amorphous Ga-Zn mixed oxide with a molar Ga-to-Zn ratio of 2:1, Zn atom (bonded to 4 O; 3.52 Å from the defect) at an O vacancy (charge +2; the missing O was bonded to 2 Ga and 2 Zn; nearest metals Ga at 2.1 Å, Zn at 2.2 Å, Ga at 2.4 Å, Ga at 3.5 Å and Zn at 3.5 Å) / LAK on r2SCAN geometries (remark: such values missed their lab check; a learned potential made the glass; includes a lasting rearrangement of the glass) / zinc-67 quadrupolar coupling C_Q 25.5 MHz
amorphous In-Ga-Zn oxide (In:Ga:Zn = 5:1:6), Zn atom (bonded to 4 O; 3.81 Å from the defect) at interstitial H (charge -1; as a hydroxyl; nearest metals In at 2.7 Å, Zn at 2.7 Å, Ga at 2.8 Å, Zn at 2.8 Å and Zn at 3.3 Å) / DFT (r2SCAN) (remark: such values missed their lab check; a learned potential made the glass; it may ionize in a larger cell; metals trap two of the electrons, and in HSE06 such forms are almost never as stable as charge +1) / zinc-67 quadrupolar coupling C_Q 16.1 MHz / η_Q 0.23
amorphous In-Zn mixed oxide with a molar In-to-Zn ratio of 1:5, Zn atom (bonded to 4 O; 3.25 Å from the defect) at an O vacancy (charge +2; the missing O was bonded to 4 Zn; nearest metals Zn at 1.7 Å, Zn at 2.4 Å, Zn at 2.7 Å, Zn at 2.9 Å and In at 3.1 Å) / HSE06 on r2SCAN geometries (remark: such values missed their lab check; a learned potential made the glass; includes a lasting rearrangement of the glass) / zinc-67 quadrupolar coupling C_Q -16.8 MHz
amorphous indium gallium zinc oxide with an atomic ratio of In:Ga:Zn = 5:1:3, Zn atom (bonded to 5 O; 3.43 Å from the defect) at an O vacancy holding one H (charge -1; as H on metal; the missing O was bonded to 3 In and 1 Zn; nearest metals In at 2.0 Å, In at 2.0 Å, Zn at 2.3 Å, In at 2.5 Å and In at 3.7 Å) / LAK on r2SCAN geometries (remark: such values missed their lab check; a learned potential made the glass; it may ionize in a larger cell; metals trap two of the electrons, and in HSE06 such forms are almost never as stable as charge +1) / zinc-67 quadrupolar coupling C_Q 12.9 MHz
amorphous In-Zn mixed oxide with a molar In-to-Zn ratio of 2:1, Zn atom (bonded to 5 O at 1.98 to 2.21 Å), quenched, defect-free, sample ID 3 / r2SCAN with semicore states (remark: such values missed their lab check; a learned potential made the glass) / zinc-67 quadrupolar coupling C_Q -12.5 MHz
amorphous indium gallium zinc oxide with an atomic ratio of In:Ga:Zn = 2:1:3, Zn atom (bonded to 5 O; 2.15 Å from the defect) at an O vacancy with two H 3.6 and 3.9 Å away (charge +2; as one H on metal and a hydroxyl; the missing O was bonded to 1 In and 3 Zn; the metals nearest to the vacant site are Zn at 1.7 Å, Zn at 2.2 Å, Zn at 2.2 Å, In at 2.5 Å and Zn at 3.0 Å) / LAK on r2SCAN geometries (remark: such values missed their lab check; a learned potential made the glass) / zinc-67 quadrupolar coupling C_Q -24.4 MHz
amorphous Ga-Zn mixed oxide with a molar Ga-to-Zn ratio of 5:1, Zn atom (bonded to 4 O; 3.31 Å from the defect) at interstitial H (charge +1; as a hydroxyl; nearest metals Ga at 2.4 Å, Ga at 2.5 Å, Ga at 2.9 Å, Ga at 3.1 Å and Zn at 3.3 Å) / HSE06 on r2SCAN geometries (remark: such values missed their lab check; a learned potential made the glass) / zinc-67 quadrupolar coupling C_Q -26.2 MHz
amorphous Ga-Zn mixed oxide with a molar Ga-to-Zn ratio of 1:5, Zn atom (bonded to 4 O at 1.93 to 2.07 Å), quenched, defect-free, sample ID 6 / LAK on r2SCAN geometries (remark: such values missed their lab check; a learned potential made the glass) / zinc-67 quadrupolar coupling C_Q 15.3 MHz
amorphous Ga-Zn mixed oxide with a molar Ga-to-Zn ratio of 1:2, Zn atom (bonded to 4 O; 2.51 Å from the defect) at an O vacancy (charge +2; the missing O was bonded to 1 Ga and 3 Zn; nearest metals Ga at 2.1 Å, Zn at 2.3 Å, Zn at 2.4 Å, Zn at 2.5 Å and Zn at 3.2 Å) / LAK on r2SCAN geometries (remark: such values missed their lab check; a learned potential made the glass) / zinc-67 quadrupolar coupling C_Q 25.2 MHz
amorphous In-Ga-Zn oxide (In:Ga:Zn = 3:1:1), Zn atom (bonded to 4 O at 1.88 to 2.02 Å), defect-free, quenched sample 6 / LAK on r2SCAN geometries (remark: such values missed their lab check; a learned potential made the glass) / zinc-67 quadrupolar coupling C_Q 22.9 MHz
amorphous indium gallium zinc oxide with an atomic ratio of In:Ga:Zn = 1:1:4, Zn atom (bonded to 4 O; 3.29 Å from the defect) at an O vacancy with one H 3.8 Å away (charge -1; as H on metal; the missing O was bonded to 1 In, 1 Ga and 2 Zn; the metals nearest to the vacant site are Zn at 1.6 Å, In at 1.6 Å, Zn at 2.1 Å, Zn at 2.4 Å and Ga at 2.9 Å) / HSE06 on r2SCAN geometries (remark: such values missed their lab check; a learned potential made the glass; it may ionize in a larger cell; metals trap two of the electrons, and in HSE06 such forms are almost never as stable as charge +1) / zinc-67 quadrupolar coupling C_Q 13.4 MHz
amorphous indium gallium zinc oxide with an atomic ratio of In:Ga:Zn = 3:1:2, Zn atom (bonded to 3 O and 1 H; to 4 O without the defect; 1.87 Å from the defect) at an O vacancy with one H 2.8 Å away (charge -1; as H on metal; the missing O was bonded to 2 In, 1 Ga and 1 Zn; the metals nearest to the vacant site are In at 1.5 Å, In at 2.1 Å, Zn at 2.2 Å, Ga at 2.2 Å and Ga at 3.4 Å) / DFT (r2SCAN) (remark: such values missed their lab check; a learned potential made the glass; metals trap two of the electrons, and in HSE06 such forms are almost never as stable as charge +1) / zinc-67 quadrupolar coupling C_Q 35.2 MHz / η_Q 0.70
amorphous indium gallium zinc oxide with an atomic ratio of In:Ga:Zn = 1:3:6, Zn atom (bonded to 4 O; to 5 O without the defect; 3.80 Å from the defect) at an O vacancy with one H 2.4 Å away (charge -1; as H on metal; the missing O was bonded to 2 In, 1 Ga and 1 Zn; the metals nearest to the vacant site are In at 1.7 Å, Ga at 1.9 Å, Zn at 2.3 Å, In at 2.6 Å and Zn at 3.4 Å) / LAK on r2SCAN geometries (remark: such values missed their lab check; a learned potential made the glass; it may ionize in a larger cell; metals trap two of the electrons, and in HSE06 such forms are almost never as stable as charge +1) / zinc-67 quadrupolar coupling C_Q 18.4 MHz
amorphous In-Ga-Zn oxide (In:Ga:Zn = 1:1:2), Zn atom (bonded to 5 O; to 4 O without the defect; 2.62 Å from the defect) at interstitial H (charge -1; as a hydroxyl; nearest metals Zn at 2.5 Å, Zn at 2.6 Å, Zn at 2.6 Å, Zn at 2.6 Å and In at 2.7 Å) / LAK on r2SCAN geometries (remark: such values missed their lab check; a learned potential made the glass; it may ionize in a larger cell; metals trap two of the electrons, and in HSE06 such forms are almost never as stable as charge +1; includes a lasting rearrangement of the glass) / zinc-67 quadrupolar coupling C_Q 16.5 MHz
amorphous indium gallium zinc oxide with an atomic ratio of In:Ga:Zn = 3:2:1, Zn atom (neighbours O at 1.94, 1.99, 2.08 and 2.17 Å; H at 1.85 Å; nearest metal In at 3.08 Å; 1.85 Å from the defect) at interstitial H (charge -1; as H on metal; nearest metals Zn at 1.8 Å, In at 1.9 Å, Ga at 2.6 Å, Ga at 3.0 Å and In at 3.0 Å) / LAK on r2SCAN geometries (remark: such values missed their lab check; a learned potential made the glass; usually not the lowest form at this charge; the sign means little, as η is near 1) / zinc-67 quadrupolar coupling C_Q -19.6 MHz / η_Q 0.94
amorphous indium gallium zinc oxide with an atomic ratio of In:Ga:Zn = 1:3:2, Zn atom (bonded to 4 O; 3.65 Å from the defect) at an O vacancy (charge +2; the missing O was bonded to 3 Ga; nearest metals Ga at 1.9 Å, Ga at 2.1 Å, Ga at 2.4 Å, Ga at 3.3 Å and Ga at 3.3 Å) / LAK on r2SCAN geometries (remark: such values missed their lab check; a learned potential made the glass; includes a lasting rearrangement of the glass) / zinc-67 quadrupolar coupling C_Q 20.1 MHz
amorphous In-Zn mixed oxide with a molar In-to-Zn ratio of 1:1, Zn atom (bonded to 4 O; 3.52 Å from the defect) at an O vacancy with one H 2.2 Å away (charge -1; as H on metal; the missing O was bonded to 2 In and 1 Zn; the metals nearest to the vacant site are Zn at 1.7 Å, In at 1.7 Å, In at 1.9 Å, Zn at 3.1 Å and Zn at 3.5 Å) / DFT (r2SCAN) (remark: such values missed their lab check; a learned potential made the glass; it may ionize in a larger cell; metals trap two of the electrons, and in HSE06 such forms are almost never as stable as charge +1) / zinc-67 quadrupolar coupling C_Q 43.7 MHz / η_Q 0.33
amorphous In-Ga-Zn oxide (In:Ga:Zn = 2:1:1), Zn atom (bonded to 6 O; 3.53 Å from the defect) at interstitial H (charge -1; as a hydroxyl; nearest metals Ga at 2.2 Å, Zn at 2.3 Å, In at 2.4 Å, In at 3.0 Å and In at 3.0 Å) / DFT (r2SCAN) (remark: such values missed their lab check; a learned potential made the glass; it may ionize in a larger cell; metals trap two of the electrons, and in HSE06 such forms are almost never as stable as charge +1) / zinc-67 quadrupolar coupling C_Q 10.1 MHz / η_Q 0.67
amorphous Ga-Zn mixed oxide with a molar Ga-to-Zn ratio of 1:1, Zn atom (bonded to 4 O; 3.60 Å from the defect) at an O vacancy holding one H (charge +1; as H on metal; the missing O was bonded to 2 Ga and 1 Zn; nearest metals Zn at 1.9 Å, Ga at 2.0 Å, Ga at 3.1 Å, Zn at 3.3 Å and Zn at 3.5 Å) / DFT (r2SCAN) (remark: such values missed their lab check; a learned potential made the glass) / zinc-67 quadrupolar coupling C_Q 25.3 MHz / η_Q 0.63
amorphous In-Ga-Zn oxide (In:Ga:Zn = 10:1:1), Zn atom (bonded to 5 O; to 4 O without the defect; 2.74 Å from the defect) at interstitial H (charge -1; as a hydroxyl; nearest metals Ga at 2.7 Å, Zn at 2.7 Å, In at 2.8 Å, In at 3.0 Å and In at 3.2 Å) / DFT (r2SCAN) (remark: such values missed their lab check; a learned potential made the glass; it may ionize in a larger cell; metals trap two of the electrons, and in HSE06 such forms are almost never as stable as charge +1; includes a lasting rearrangement of the glass) / zinc-67 quadrupolar coupling C_Q -30.2 MHz / η_Q 0.77
amorphous In-Zn oxide (In:Zn = 1:3), Zn atom (neighbours O at 2.03, 2.04, 2.18 and 2.44 Å; H at 1.63 Å; nearest metal Zn at 3.00 Å; 1.63 Å from the defect) at two interstitial H from a split H2 (charge 0; as one H on metal and a hydroxyl; the metals nearest to either H are Zn at 1.6 Å, Zn at 2.3 Å, Zn at 2.4 Å, Zn at 2.4 Å and Zn at 2.6 Å) / LAK on r2SCAN geometries (remark: such values missed their lab check; a learned potential made the glass) / zinc-67 quadrupolar coupling C_Q -26.9 MHz / η_Q 0.86
amorphous In-Zn mixed oxide with a molar In-to-Zn ratio of 1:2, Zn atom (bonded to 4 O at 1.92 to 1.98 Å), quenched, defect-free, sample ID 3 / LAK on r2SCAN geometries (remark: such values missed their lab check; a learned potential made the glass) / zinc-67 quadrupolar coupling C_Q 17.9 MHz
amorphous In-Zn mixed oxide with a molar In-to-Zn ratio of 5:1, Zn atom (bonded to 5 O; to 4 O without the defect; 3.35 Å from the defect) at an O vacancy holding two H (charge 0; as two H on metals; the missing O was bonded to 3 In; nearest metals In at 1.8 Å, In at 2.2 Å, In at 2.3 Å, In at 3.1 Å and In at 3.3 Å) / LAK on r2SCAN geometries (remark: such values missed their lab check; a learned potential made the glass; includes a lasting rearrangement of the glass) / zinc-67 quadrupolar coupling C_Q 18.5 MHz
amorphous indium gallium zinc oxide with an atomic ratio of In:Ga:Zn = 1:4:1, Zn atom (neighbours O at 1.92, 1.92 and 1.93 Å; H at 1.67 Å; nearest metal Zn at 2.62 Å; 1.67 Å from the defect) at an O vacancy holding two H (charge +2; as one H on metal and a hydroxyl; the missing O was bonded to 1 In, 1 Ga and 2 Zn; nearest metals Zn at 1.9 Å, Zn at 2.0 Å, Ga at 2.2 Å, In at 2.4 Å and Ga at 3.5 Å) / HSE06 on r2SCAN geometries (remark: such values missed their lab check; a learned potential made the glass; the structure isn't a minimum in HSE06) / zinc-67 quadrupolar coupling C_Q 10.4 MHz / η_Q 0.71
melt-quenched amorphous InGaZnO4 (quench rate 3 K/ps), Zn atom (bonded to 4 O at 1.89 to 2.01 Å), quenched, defect-free, sample ID 6 / LAK on r2SCAN geometries (remark: such values missed their lab check; a learned potential made the glass; the sign means little, as η is near 1) / zinc-67 quadrupolar coupling C_Q 17.3 MHz